Formula & Space group & Theory & Calculated minimum direct band gap [eV] & Directionally averaged hole effective mass (harmonic mean) [m_0] \\
\hline
V2S5 & P21/m & HSE06+D3(BJ) & 0.384 & 0.277 \\